With r2SCAN on HSE06 geometries, we obtain for a carbon–vacancy defect pair (C$_\text{O}$–Vac$_\text{O}$) in α-Al$_2$O$_3$ [R$\bar{3}$c, No. 167] (charge +1, spin 1/2, about C1 symmetry, nucleus: Al with 5 O at 1.88 to 2.02 Å and 1 C at 1.99 Å, 1.99 Å from the atom with the most spin) (remark: the isotropic part lacks core polarization) an isotropic ²⁷Al hyperfine coupling a of 32.6 MHz and an axial ²⁷Al hyperfine coupling b (A∥ = a + 2b) of 5.58 MHz.